Computed values

With LDA, we obtain for the magnesium cobalt oxide MgCo2O3 [Immm, no. 71] (remark: not the ground state; doubtful: it includes the strain energy of another functional's geometry) a formation energy per atom of -1.51 eV/atom.
With MS-B86bl, we obtain for ordered Hg0.6Zn0.4Te [Imm2, no. 44] (remark: doubtful: it includes the strain energy of another functional's geometry) a formation energy per atom of -0.30 eV/atom.
With LDA, we obtain for YCu4 intermetallic [I4/mmm, no. 139] (remark: doubtful: it includes the strain energy of another functional's geometry) a formation energy per atom of -0.11 eV/atom.
Calculations on the cadmium zinc telluride CdZn2Te3 [Imm2, no. 44] with PET-OMat-S (machine-learned potential) yield a formation energy per atom of -0.47 eV/atom.
With HSE06, we obtain for Zn3Se2Te [Cc, no. 9] a formation energy per atom of -0.77 eV/atom.
With LDA, we obtain for the potassium strontium rhodium hydride KSrRhH6 [F-43m, no. 216] (remark: doubtful: it includes the strain energy of another functional's geometry) a formation energy per atom of -0.73 eV/atom.
Calculations on alpha-VIr [Cmmm, no. 65] with r2SCAN yield a formation energy per atom of -0.60 eV/atom.
Calculations on ordered MgIn4.5Ga0.5 [P4/mmm, no. 123] with LDA (remark: doubtful: it includes the strain energy of another functional's geometry) yield a formation energy per atom of -0.02 eV/atom.
With r2SCAN, we obtain for Hf5Rh4Zn intermetallic [P4/mmm, no. 123] a formation energy per atom of -0.75 eV/atom.
With BEEF-vdW, we obtain for ordered Y2AgIn0.5Ga0.5 [R-3m, no. 166] (remark: doubtful: it includes the strain energy of another functional's geometry) a formation energy per atom of -0.44 eV/atom.
Calculations on Cu3Se2Cl2 [I213] with MACE-MPA-0 (machine-learned potential) yield a formation energy per atom of -0.26 eV/atom.
Calculations on SnTiNb2S8 [C2] with r2SCAN+SOC (remark: doubtful: it includes the strain energy of another functional's geometry) yield a formation energy per atom of -1.05 eV/atom.